Simulation summary

formula, symmetry, system, method, remark, energy of formation [eV per atom]
SnHfO3, R-3, "2D slab, layer number N = 1", r2SCAN+rVV10, -, -2.81
PdCuSi2Ge2, R3m, -, DFT-PBE, -, 0.00
LiAgF4, P21/c, -, PET-MAD-S 1.6 (machine-learned potential), -, -1.87
TiHfZrNbO8, Pmmm, -, revPBE, doubtful: it includes the strain energy of another functional's geometry, -2.91